Computed values

r2SCAN+rVV10 predicts that Rb2TaNiSe4 in Fddd has an average net Bader charge per Rb atom of 0.82 e, an average net Bader charge per Ni atom of 0.33 e, an average net Bader charge per Ta atom of 1.73 e and an average net Bader charge per Se atom of -0.93 e. r2SCAN gives Y₃SeS₂ in P3̄m1 an average net Bader charge per Y atom of 1.71 e, an average net Bader charge per Se atom of -1.61 e and an average net Bader charge per S atom of -1.76 e. r2SCAN gives ScGeTe in P4/nmm an average net Bader charge per Sc atom of 1.58 e, an average net Bader charge per Ge atom of -0.58 e and an average net Bader charge per Te atom of -1.00 e. r2SCAN+rVV10 gives LiMgInBr₆ in P3̄1c an average net Bader charge per Li atom of 0.92 e, an average net Bader charge per Mg atom of 1.71 e, an average net Bader charge per In atom of 1.54 e and an average net Bader charge per Br atom of -0.70 e. r2SCAN+U gives Y₂Cr₂O₇ in C2/m an average net Bader charge per Y atom of 2.28 e, an average net Bader charge per Cr atom of 2.05 e and an average net Bader charge per O atom of -1.24 e. r2SCAN gives TiFeNi₂ in P4/mmm an average net Bader charge per Ti atom of 1.37 e, an average net Bader charge per Fe atom of -0.13 e and an average net Bader charge per Ni atom of -0.62 e. r2SCAN predicts that EuHf(AsO₄)₂ in C2 has an average net Bader charge per Eu atom of 1.72 e, an average net Bader charge per Hf atom of 2.79 e, an average net Bader charge per As atom of 2.85 e and an average net Bader charge per O atom of -1.28 e. r2SCAN gives Sr₂EuTl₃ in P4/mmm an average net Bader charge per Sr atom of 1.30 e, an average net Bader charge per Eu atom of 1.19 e and an average net Bader charge per Tl atom of -1.26 e. r2SCAN gives YPdSn₂ in P4/nmm an average net Bader charge per Y atom of 1.71 e, an average net Bader charge per Pd atom of -1.17 e and an average net Bader charge per Sn atom of -0.27 e. r2SCAN gives V₂Ir₃Al in P4/mmm an average net Bader charge per V atom of 1.26 e, an average net Bader charge per Ir atom of -1.58 e and an average net Bader charge per Al atom of 2.24 e. r2SCAN gives CeCoAl in C2/m an average net Bader charge per Ce atom of 1.00 e, an average net Bader charge per Co atom of -1.52 e and an average net Bader charge per Al atom of 0.52 e. r2SCAN+U predicts that VOF (vanadium(III) oxyfluoride) in P2₁/c has an average net Bader charge per V atom of 2.00 e, an average net Bader charge per O atom of -1.23 e and an average net Bader charge per F atom of -0.78 e. r2SCAN gives NaSrP3O9 in P-1 an average net Bader charge per Na atom of 0.90 e, an average net Bader charge per Sr atom of 1.71 e, an average net Bader charge per P atom of 3.87 e and an average net Bader charge per O atom of -1.58 e. r2SCAN predicts that BaNiCuP₂ in I4̄m2 has an average net Bader charge per Ba atom of 1.32 e, an average net Bader charge per Ni atom of 0.15 e, an average net Bader charge per Cu atom of 0.24 e and an average net Bader charge per P atom of -0.86 e. r2SCAN+rVV10 predicts that K₂Si₂S₅ in C2/c has an average net Bader charge per K atom of 0.85 e, an average net Bader charge per Si atom of 2.69 e and an average net Bader charge per S atom of -1.42 e. r2SCAN predicts that TiV₆W in Amm2 has an average net Bader charge per Ti atom of 0.95 e, an average net Bader charge per V atom of 0.12 e and an average net Bader charge per W atom of -1.66 e. r2SCAN+rVV10 predicts that Li₂PuAt₆ in P3̄1m has an average net Bader charge per Li atom of 0.90 e, an average net Bader charge per Pu atom of 1.69 e and an average net Bader charge per At atom of -0.58 e. r2SCAN predicts that ZrRhAu₂ in P4/nmm has an average net Bader charge per Zr atom of 1.79 e, an average net Bader charge per Rh atom of -0.66 e and an average net Bader charge per Au atom of -0.57 e. r2SCAN predicts that La₂YSi₂ in P4/mbm has an average net Bader charge per La atom of 1.17 e, an average net Bader charge per Y atom of 0.99 e and an average net Bader charge per Si atom of -1.67 e. r2SCAN predicts that AgGaS₂ (silver gallium sulfide) in Pmn2₁ has an average net Bader charge per Ag atom of 0.44 e, an average net Bader charge per Ga atom of 1.29 e and an average net Bader charge per S atom of -0.86 e. r2SCAN predicts that Er₃Ni₆Ga₂ in Im3̄m has an average net Bader charge per Er atom of 1.32 e, an average net Bader charge per Ni atom of -0.56 e and an average net Bader charge per Ga atom of -0.30 e. r2SCAN+rVV10 gives BaPb₂S₃ in Immm an average net Bader charge per Ba atom of 1.45 e, an average net Bader charge per Pb atom of 1.04 e and an average net Bader charge per S atom of -1.18 e. r2SCAN gives SrCa₃Pt in C2 an average net Bader charge per Sr atom of 0.95 e and an average net Bader charge per Pt atom of -3.17 e. r2SCAN+rVV10 gives C8H20NiO8 in P-1 an average net Bader charge per Ni atom of 1.36 e, an average net Bader charge per H atom of 0.26 e, an average net Bader charge per C atom of 0.43 e and an average net Bader charge per O atom of -1.25 e. r2SCAN predicts that Ca₂Cu₄GeSb₃ in P4̄m2 has an average net Bader charge per Ca atom of 1.44 e, an average net Bader charge per Cu atom of -0.16 e, an average net Bader charge per Ge atom of -0.31 e and an average net Bader charge per Sb atom of -0.64 e. r2SCAN+U+rVV10 gives NiMnI4 in R-3m an average net Bader charge per Ni atom of 0.79 e, an average net Bader charge per Mn atom of 1.21 e and an average net Bader charge per I atom of -0.50 e. r2SCAN gives SrPtCuGe2 in I-4m2 an average net Bader charge per Sr atom of 1.40 e, an average net Bader charge per Pt atom of -1.03 e, an average net Bader charge per Cu atom of -0.03 e and an average net Bader charge per Ge atom of -0.17 e. r2SCAN gives La₃Zn₂In₂ in C2/m an average net Bader charge per La atom of 1.25 e, an average net Bader charge per Zn atom of -0.77 e and an average net Bader charge per In atom of -1.11 e. r2SCAN gives Hf₂ZrNi₉ in P4/mmm an average net Bader charge per Hf atom of 1.62 e, an average net Bader charge per Zr atom of 1.59 e and an average net Bader charge per Ni atom of -0.54 e. r2SCAN gives Gd₄Ru₆O₁₉ in I23 an average net Bader charge per Gd atom of 2.25 e, an average net Bader charge per Ru atom of 1.87 e and an average net Bader charge per O atom of -1.06 e. r2SCAN+rVV10 predicts that RbNCl in P2₁/c has an average net Bader charge per Rb atom of 0.86 e, an average net Bader charge per N atom of -0.01 e and an average net Bader charge per Cl atom of -0.85 e. r2SCAN+U predicts that Cu₂TaF₈ in P3̄m1 has an average net Bader charge per Cu atom of 1.17 e, an average net Bader charge per Ta atom of 3.28 e and an average net Bader charge per F atom of -0.70 e.